Simulation summary

Formula  Symmetry  System  Functional  Remark  Result
Pd<sub>2</sub>GeBi  Cm, No. 8  at 7.5 GPa  PBE  -  DOS within ~0.2 eV of E<sub>F</sub> 0.325 states/eV per atom
Se  C2/m, No. 12  -  LDA  doubtful: the k-mesh, or the interpolation on it, may be too coarse  DOS within ~0.2 eV of E<sub>F</sub> 0.164 states/eV per atom; mean magnitude of the group velocity on the Fermi surface 5.768 10⁵ m/s
Si<sub>3</sub>C<sub>2</sub>  Cm, No. 8  -1.6% uniaxial strain along [010]  PBEsol  -  DOS within ~0.2 eV of E<sub>F</sub> 0.148 states/eV per atom
Na<sub>4</sub>Au<sub>3</sub>  Cmmm, No. 65  -  rev-vdW-DF2  -  DOS within ~0.2 eV of E<sub>F</sub> 0.258 states/eV per atom
AgTlSe<sub>2</sub>  I4<sub>1</sub>/amd, No. 141  -  PBEsol  -  DOS within ~0.2 eV of E<sub>F</sub> 0.557 states/eV per atom; energy per atom referenced to the P3m1 structure -24.27 meV/atom
L12 TaIr<sub>3</sub>  -  -  r2SCAN  -  DOS within ~0.2 eV of E<sub>F</sub> 0.315 states/eV per atom; mean magnitude of the group velocity on the Fermi surface 6.535 10⁵ m/s; G<sub>VRH</sub> 223.7 GPa; Young's modulus (Voigt–Reuss–Hill average) 553.8 GPa; C11 575.8 GPa; C12 239.7 GPa
Ge<sub>2</sub>SbGaTe<sub>5</sub>  P3m1, No. 156  at 1 GPa  PBEsol  -  DOS within ~0.2 eV of E<sub>F</sub> 0.285 states/eV per atom
InCuH<sub>2</sub>O<sub>2</sub>  C2, No. 5  at 8 GPa  r²SCAN+D4  -  DOS within ~0.2 eV of E<sub>F</sub> 0.094 states/eV per atom
AuCuSn2  P-3m1  -1.5% uniaxial strain along [1-100]  optB88-vdW  -  DOS within ~0.2 eV of E<sub>F</sub> 0.321 states/eV per atom
BaPdNiAs<sub>2</sub>  I-4m2, No. 119  +1% biaxial strain in the (110) plane  PBEsol  -  DOS within ~0.2 eV of E<sub>F</sub> 0.711 states/eV per atom; strain energy per atom 0.741 meV/atom; mean in-plane stress σ<sub>∥</sub> (positive = tensile) 0.585 GPa
ordered Mg<sub>0.5</sub>Zn<sub>0.5</sub>  R-3m, No. 166  at 5 GPa  r2SCAN  -  DOS within ~0.2 eV of E<sub>F</sub> 0.332 states/eV per atom; mean magnitude of the group velocity on the Fermi surface 12.44 10⁵ m/s; enthalpy difference with respect to the CsCl-type structure 121.9 meV/atom
ScBN<sub>2</sub>  Pmma, No. 51  on the lattice of AlBN2  optB86b-vdW  -  DOS within ~0.2 eV of E<sub>F</sub> 0.177 states/eV per atom
rock-salt ZrN  Fm-3m, No. 225  -  SCAN  -  DOS within ~0.2 eV of E<sub>F</sub> 0.322 states/eV per atom; mean magnitude of the group velocity on the Fermi surface 10.52 10⁵ m/s
Ti2C  R-3m  -  LDA  -  DOS within ~0.2 eV of E<sub>F</sub> 0.608 states/eV per atom; mean magnitude of the group velocity on the Fermi surface 2.936 10⁵ m/s
Nb2Se5  I4/mmm  -  PBEsol  -  DOS within ~0.2 eV of E<sub>F</sub> 0.533 states/eV per atom
Ti4SSeTe6  -  isolated sheet  LDA  -  DOS within ~0.2 eV of E<sub>F</sub> 0.476 states/eV per atom